Calculated properties

| Compound | Space group | Case | Theory | Remark | Result |
|---|---|---|---|---|---|
| amorphous In-Ga-Zn oxide (In:Ga:Zn = 3:1:1) | - | O atom (neighbours Ga at 1.85 Å (which has 4 O), In at 2.11 Å (6 O), In at 2.19 Å (4 O); 2.78 Å from the defect) at interstitial H (charge -1; as H on metal; nearest metals In at 1.8 Å, In at 1.9 Å, In at 3.1 Å, In at 3.3 Å and Ga at 3.4 Å) | HSE06 on r2SCAN geometries | such values missed their lab check; a learned potential made the glass; usually not the lowest form at this charge | NQCC C_Q for ¹⁷O -4.66 MHz; quadrupolar asymmetry 0.88 |
| (Li, Si) co-doped layered hexagonal GaN with 2.08% Li and 4.17% Si on the cation sites, layers held flat | - | stress-free, Ga45Si2LiN48 SQS supercell, one configuration | r2SCAN+rVV10 | - | average effective coordination number of N 3.5; d_mean(N), bond length 1.929 Å |
| near-interfacial O_i defect in the SiO2-on-4H-SiC(1-100) structure | - | 5.5 Å into 4H-SiC from interface 2, bonded to 1 C + 1 Si at charge 0 and to 4 Si at charge -2 | HSE06 hybrid DFT | one site in one model; its depth differs with its charge | net magnetic moment (spin only) in charge state -2 0.00 μB; d(O–Si), shortest bond of the O atom, q = -2 1.771 Å; intrinsic atomic orbital (IAO) partial charge of O in charge state -2 -0.90 e |
| zinc-blende InP | F-43m | N on P's site next to O on P's site, charge +1, Cs symmetry, local vibrational mode: the 6th highest of 6, in a phonon gap | r2SCAN meta-GGA | its lab check passed, but had no case like this; the structure may be metastable in r2SCAN | harmonic wavenumber 227 cm-1; harmonic vibrational frequency with ¹⁸O substituted for ¹⁶O at the defect O atom 217 cm-1 |
| zinc-blende GaAs | F-43m | interstitial W, charge +1, spin 1/2, about C3v symmetry, nucleus: W with 4 Ga at 2.57 to 2.74 Å and 6 As at 2.78 to 2.89 Å, part of the defect and with the most spin | PBEsol on HSE06 geometries | transition-metal guests' couplings missed their lab check; the orbital term is left out, and may be large; the isotropic part lacks core polarization | axial part b of the tungsten-183 hyperfine interaction (A∥ = a_iso + 2b) 16.9 MHz |
| W(NtBu)2(NMe2)2 adsorbed on bare Ti(0001) | - | undissociated, 0.64 molecules/nm² | r2SCAN+rVV10 | partly dissociated, with a bond stretched by over 18%; the slab's magnetism is unchecked; the slab's magnetism is probably much exaggerated; at best metastable, as a reacted form is lower in r2SCAN+rVV10 | ΔWF on adsorption -1.32 eV; unsigned net spin moment of the adsorbate by Hirshfeld population analysis 1.08 μB |
| non-crystalline In–Ga–Zn oxide with [In]:[Ga]:[Zn] = 1:1:2 | - | O atom (bonded to 1 In and 3 Zn at 1.90 to 2.58 Å), quenched sample no. 7, free of defects | HSE06 on r2SCAN geometries | such values missed their lab check; a learned potential made the glass | NQCC C_Q for ¹⁷O 1.91 MHz |
| Si(100)-(2×1) slab fully Cl-capped at the dimers, one Cl per dimer atom | - | etch step Cl(g) → Cl (on its neighbour Si), with none of the surface's bonds parted (the first reaction of Cl• near the Si-Si back bond of (*Si)2(*SiCl)SiCl; doped with As; As in place of a subsurface Si, two bonds from the site), surface area of 1.18 nm² per cell | r2SCAN+rVV10 | the etchant has already bound at the start; the saddle may be that of another motion | interatomic Si-Cl distance in the activated complex (bond made by the reaction) 2.56 Å; lower limit of the imaginary vibrational frequency at the transition state 68 cm-1 |
| TiN(001)/m-HfO2(010)/TiN(001) stack | - | O on N's site (4.2 Å into the electrode from the electrode's outer plane; nearest its centre are O at 0.0 Å, Ti at 2.2 Å and Ti at 2.2 Å) in a stack | PBEsol on r2SCAN geometries | atoms' shifts narrowly missed their lab check; one small model of the interface; the stack has a lower, rebuilt form | mean initial-state Ti 2p core-electron binding energy shift (ΔCEBE) induced by the defect on 6 atoms lying 2.2 Å from its centre 0.01 eV; mean initial-state N 1s core-electron binding energy shift (ΔCEBE) induced by the defect on 2 atoms lying 2.9 Å from its centre 0.01 eV; mean initial-state N 1s core-electron binding energy shift (ΔCEBE) induced by the defect on 8 atoms lying 3.0 Å from its centre 0.05 eV |
| a-InZnO (In:Zn = 1:1) | - | O atom (bonded to 1 In and 3 Zn; 3.48 Å from the defect) at an O vacancy (charge +2; the missing O was bonded to 2 In and 2 Zn; nearest metals In at 2.4 Å, In at 2.7 Å, Zn at 2.7 Å, Zn at 2.7 Å and Zn at 2.7 Å) | LAK on r2SCAN geometries | such values missed their lab check; a learned potential made the glass; the sign means little, as η is near 1 | NQCC C_Q for ¹⁷O 3.22 MHz |
| RuTi | No. 221 | Hf impurity, rich limits from the elemental reference phases or the onset of spontaneous vacancy formation, neglecting secondary compound phases | r2SCAN meta-GGA | this method missed its lab check; may not be converged with the cell's size; this route is in doubt | Ru-rich equilibrium activation enthalpy of diffusion via V_Ru, with its most stable site as the zero of energy 10.90 eV; Ti-rich equilibrium activation enthalpy of diffusion via V_Ru, with its most stable site as the zero of energy 5.81 eV |
| Sn-alloyed polar Pca2₁ ZrO2 with Sn on 6.25% of cation sites | - | (111) thin film, in-plane biaxial strain +2%, one Zr30Sn2O64 quasirandom supercell, homogeneous ferroelectric switching along the polar/spacer layer-exchange path | DFT-LDA | not checked against measurements | energy of the switched state relative to the initial state, with the dopant sites unchanged 0.0 meV per formula unit; c-axis spontaneous polarization, half the polarization change on switching 48.0 μC cm⁻² |
| a-GaZnO (Ga:Zn = 5:1) | - | O atom (bonded to 3 Ga at 1.84 to 1.88 Å), quenched sample no. 6, free of defects | r2SCAN meta-GGA | such values missed their lab check; a learned potential made the glass | NQCC C_Q for ¹⁷O 5.48 MHz; quadrupolar asymmetry 0.27 |
| gaseous CuCl(NCMe) | - | name: (acetonitrile)chlorocopper | B2GP-PLYP-D3(BJ)//ωB97X-D3(BJ) | not checked against measurements; the ion may have a lower form | adiabatic electron affinity (rearranged anion) 0.36 eV |
| one Sr atom on free-standing graphene with a divacancy whose 4 rim atoms are replaced by N and O in turn | - | - | RPBE on r2SCAN+rVV10 geometries | the same calculation in r2SCAN+rVV10 missed its lab check | adsorption energy at the most stable site, relative to the isolated atom (positive = bound) 2.70 eV; saddle-point energy for passing through, measured from the free-atom limit -1.20 eV; energy of the lowest-energy site referenced to the adatom on the pristine sheet -2.33 eV; relative energy of the pass-through transition state (zero: adatom on pristine sheet) -0.84 eV |
| C | Fd-3m | Mg on C's site next to S on C's site, charge -1, spin 1/2, about Cs symmetry | r2SCAN on HSE06 geometries | this charge is never the stable one; probably depends on the cell's size | sum of C atomic spin populations 0.78 electrons; sum of Mg atomic spin populations 0.00 electrons; sum of S atomic spin populations 0.21 electrons |
| vacancy-compensated Ba-doped HfO2 (monoclinic, P21/c) with 6.25% Ba on cation sites and 3.12% vacancies on O sites | - | Hf30Ba2O62 SQS supercell, one configuration, matched to the polar phase's (111) plane at -2% biaxial strain, own lowest-energy orientation | r2SCAN+rVV10 | the monoclinic phase is strongly distorted | average effective coordination number of Ba 6.5; d_mean(Ba), bond length 2.590 Å; average effective coordination number of Hf 6.3; d_mean(Hf), bond length 2.105 Å; average effective coordination number of O 3.1; d_mean(O), bond length 2.110 Å |
| outward diffusion of F at the Al/Rh-terminated RhAl(110) surface | - | the most weakly bound atom of an adsorbed layer of 10.6 F atoms/nm² (8 per cell), with the others left on the surface, from its most stable site 2.15 to 4.3 Å deep to that on the surface | RPBE on rescaled rev-vdW-DF2 geometries | not checked against measurements; the layer reconstructs the surface, and other reconstructions may be lower; metastable, as a structure with a displaced host atom lies over 1 eV lower | overall activation energy (no ZPE) 0.16 eV |
| non-crystalline In–Ga–Zn oxide with [In]:[Ga]:[Zn] = 2:1:3 | - | Zn atom (bonded to 4 O; 3.25 Å from the defect) at interstitial H (charge +1; as a hydroxyl; nearest metals In at 2.5 Å, Zn at 2.6 Å, In at 2.6 Å, Zn at 2.7 Å and Zn at 2.8 Å) | HSE06 on r2SCAN geometries | such values missed their lab check; a learned potential made the glass | electric quadrupole interaction constant C_Q(⁶⁷Zn) -22.4 MHz |
| bare rutile GeO2(110) | - | ordered monolayer of the amine C8H19N (R-NH2 → RNH2*, R = octyl) | r2SCAN+rVV10 on rev-vdW-DF2 geometries | this kind of calculation missed its lab check; sensitive to the slab's thickness; at one density or more, not every molecule is bonded to the surface | molecular areal density of lowest energy per molecule (candidates 2.8, 3.74 and 4.2) 2.80 molecules/nm² |
| acetylacetonate release AlH2(acac)* → AlH2* + acac* on platinum (111) | - | acac: acetylacetonate | rev-vdW-DF2 | this method puts whole depositions too far uphill; a bond is so stretched that an adsorbate may be little more than its pieces | energy change of the surface reaction, each species adsorbed on its own -1.12 eV |
| the gas-phase dissociation TaF4(OH) → TaF3(OH) + F | - | - | CCSD(T)//ωB97X-D3(BJ) | not checked against measurements | bond dissociation energy (BDE) at 0 K 6.04 eV |
| CH adlayer on the Al/Cu-terminated (001) surface of η2-CuAl (axis setting b < c < a) | - | in-plane cell area 1.23 nm² | r2SCAN+rVV10//rev-vdW-DF2 | not checked against measurements; the surface itself rearranges | average formation energy per adsorbed species at 5.7 per square nanometre, relative to CH4 and H2 in the gas phase 1.58 eV; average formation energy per adsorbed species at 8.1 per square nanometre, relative to CH4 and H2 in the gas phase 1.69 eV; average formation energy per adsorbed species at 9.7 per square nanometre, relative to CH4 and H2 in the gas phase 1.83 eV; average formation energy per adsorbed species at 11.4 per square nanometre, relative to CH4 and H2 in the gas phase 2.12 eV |
| a 5-layer stack of InSe in AbbA BccB AbbA BccB CaaC stacking | - | sites lettered from the bottom, anions in capitals | optB86b-vdW | not checked against measurements; sensitive to the choice of valence shells | interlayer binding energy per interface 18.83 meV/Å^2 |